DFT results

[r2SCAN on HSE06 geometries] diamond cubic Si (space group Fd-3m), B on Si's site next to Zn on Si's site, charge 0, spin 1/2, about Cs symmetry, nucleus: Si with 4 Si at 2.35 to 2.37 Å, 2.35 Å from the atom with the most spin, mean of 2 alike (remark: the ground state is unsure; probably depends on the cell's size): local spin population from Voronoi analysis = 0.031 electrons
[PBEsol ΔSCF on r2SCAN+rVV10 geometries] amorphous SiO2 with a surface OH density of 4.1 nm⁻², C atom (in a molecule with no bond to the surface; bonded to 4 C) of intact adsorbed dicobalt hexacarbonyl tert-butylacetylene, 0.69 nm⁻² coverage (remark: its lab check passed, but had no case like this; one small patch, and a learned potential made the glass; the surface is metastable, as it has a lower form): C 1s binding energy (referenced to the vacuum level of the adsorbate-free surface, calibrated to one measured line) = 290.41 eV
[DFT (PBEsol)] N solute atom at the [1-10]-axis Σ3 symmetric tilt CSL boundary on the (111) plane of bcc W, one segregated atom for every 0.70 nm² of boundary (remark: only its sign in r2SCAN was checked against measurements): Rice-Wang change in work of separation per solute atom, solute left in its as-cleaved position (negative if embrittling) = 0.30 eV
[RPBE + harmonic transition-state theory on rescaled r2SCAN geometries and vibrations] Ta2N (space group P-31m), F migration by the interstitial mechanism, in the fastest direction, within the (001) plane (remark: not checked against measurements; most of the impurity would be trapped at vacancies, so a measured diffusivity would be lower; reaching this path from the most stable site may cost more): log₁₀ D (D in m²/s) at 100 °C = -16.9, log₁₀ D (D in m²/s) at 400 °C = -12.3, log₁₀ D (D in m²/s) at 800 °C = -10.1, Arrhenius activation energy Ea of diffusion at 400 °C = 0.78 eV, log10 of the diffusion pre-exponential factor D0 (m²/s) at 400 °C = -6.4
[PBEsol + Boltzmann transport with a constant mean free path] Ge2Ni3Sr (space group P63/mmc), r2SCAN-relaxed structure (remark: not checked against measurements): three-axis-averaged transverse orbital Δρ/ρ(0) at Bℓ = 100 T nm (ℓ the mean free path) = 1.9 %, three-axis-averaged transverse orbital Δρ/ρ(0) at Bℓ = 1000 T nm (ℓ the mean free path) = 41 %, orbital Δρ/ρ (B ∥ I, three-axis average, Bℓ = 100 T nm) = 0.87 %, orbital Δρ/ρ (B ∥ I, three-axis average, Bℓ = 1000 T nm) = 7.5 %
[HSE06+D3(BJ)//r2SCAN+rVV10] 4-atom Pt cluster on the bare α-Al2O3(0001) surface, most stable configuration found, no reaction with the surface (remark: the same calculation in r2SCAN+rVV10 missed its lab check; the flat form isn't level): Eb/n relative to isolated adatoms (positive = attractive) = 1.49 eV, per-atom atomization energy of the supported cluster, to free atoms and the bare surface = 3.73 eV, fragmentation energy, N → 2 + 2 atoms, both fragments adsorbed = 2.96 eV
[r2SCAN+rVV10] amorphous InGaZnO4 with a surface OH concentration of 6.9 per nm², reaction O-H* + O-SiH2Cl* → (O)2SiH2* + HCl (later ligand exchange; following O-H* + SiH2Cl2 → O-SiH2Cl* + HCl; the grafted Si is bonded to one O of the surface), 1.16 nm² surface cell (remark: may be largely strain; one patch of a glass that a learned potential made): Si-O internuclear distance across the new bond in the optimized product structure = 1.63 Å
[PBE0-D3(BJ)//ωB97X-D3(BJ)] gaseous BO2, name: boron dioxide (remark: not checked against measurements): ionisation energy (vertical) = 13.01 eV, adiabatic ionisation potential (AIP) = 12.98 eV, E(neutral) − E(anion) with both at the neutral equilibrium geometry = 4.24 eV, anion VDE = 4.24 eV
[ωB97M-V/C-PCM//B3LYP-D4] the aqueous cleavage of the Si-Si bond of SiH-Si at a corner of a ten-atom cage cut from silicon and capped with H, as on a (111) face (a cluster model of silicon) by OH⁻, 3 further explicit waters, etchant at 1 mol/L, direct path with no adduct (remark: this method missed its lab check): activation free energy at 25 °C (largest rise from the reactants or any earlier minimum) = 65.2 kJ/mol, log10 of the Eyring rate constant per bond (s⁻¹) at 25 °C and 1 M etchant = 1.4
[rev-vdW-DF2] Ir(acac) adsorbed on Ir(211), acac: acetylacetonate (remark: this method missed its lab check): formation energy taking Ir(s), CH4(g), H2O(g) and H2(g) as the reference states = 3.86 eV
[RPBE//r2SCAN+rVV10] amorphous HfOF2, reaction Hf(CH3)3* + F* + CH4(g) → Hf(CH3)4* + HF(g) at a top Hf atom (originally bonded to 6 F), 1.39 nm² surface cell (remark: not checked against measurements; one site of one small amorphous model): energy change on ligand uptake = 3.00 eV
[DFT (r2SCAN)] the Mo vacancy on bcc Mo(111), ideal cut (remark: not checked against measurements; this ideal face wouldn't be stable in equilibrium): attempt frequency ν0 from Vineyard's formula = 54 THz, TS imaginary frequency (magnitude) = 1.4 THz
[r2SCAN ΔSCF on r2SCAN+rVV10 geometries] (2×2)-O_hcp/Ru(0001) at θ_O = 0.25, O atom (in C5CrO5; bonded to C, and to Ru of the surface; one of 2 alike) of reacted Cr(CO)6 (split into C5CrO5 (on Ru) and CO (on Ru)), 0.99 nm⁻² coverage (remark: not checked against measurements; other products may be lower): ΔBE(O 1s) vs. O bonded to C in Cr(CO)6(g) (adsorbate-free surface work function Φ added) = -3.44 eV, ΔBE_initial(O 1s) vs. O bonded to C in Cr(CO)6(g), with Φ of the adsorbate-free surface added = -0.43 eV, O 1s BE shift due to final-state effects, referenced to O bound to C in Cr(CO)6 vapor (WF of the adsorbate-free surface added to the BE) = -3.01 eV
[rev-vdW-DF2//r2SCAN+rVV10] clean copper (111) surface, reaction TaCl5 → TaCl4* + Cl* at a full inhibitor layer of aniline (bound by aniline → C6H6N* + ½ H2; 5.4 per nm²), less one molecule per cell,, 1.48 nm² supercell (remark: not checked against measurements): reaction energy to the adsorbed products, relative to the separated reactants = 1.76 eV
[ωB97X-D3(BJ)] gaseous RuH2(CO)2, name: dicarbonyldihydridoruthenium: r(Ru-H) (center to ligand) = 1.547 Å, r(Ru-C) (center to ligand) = 1.920 Å, carbon–ruthenium–carbon angle = 159 deg, smallest carbon–ruthenium–hydrogen angle = 82 deg, maximum C-Ru-H angle = 83 deg, hydrogen–ruthenium–hydrogen angle = 89 deg
[ωB97M-V/C-PCM//B3LYP-D4] reaction of NH3 with Si(OH)(NHSiH3)3 in water to give SiH3(NH2) and Si(OH)(NH2)(NHSiH3)2, 1 M in pure H2O, no dissociation, no explicit solvent waters (remark: checked against only a few measurements): Gibbs free energy change for the reaction at 25 °C = 10.9 kJ/mol